Simulation summary

r²SCAN gives La5AuZn2 in I4/mcm an EFG Vzz (Zn) of 3.54 ×10²¹ V/m², a Zn quadrupolar asymmetry parameter ηQ of 0.84, an abs(CQ) for Zn of 10.5 MHz and a highest Zn NQR frequency of 2.84 MHz. r²SCAN predicts that BaCoZn2Ga in P4/mmm has a ΔHf of -0.21 eV atom⁻¹.